Simulation summary

crystal, theory, vibrational free energy (50 K) [meV/atom], vibrational free energy (100 K) [meV/atom], vibrational free energy (200 K) [meV/atom], vibrational free energy (298 K) [meV/atom], vibrational free energy (600 K) [meV/atom], vibrational free energy (1000 K) [meV/atom]
herbertsmithite (Cu3Zn(OH)6Cl2), r2SCAN, 141, 140, 131, 117, 42, -104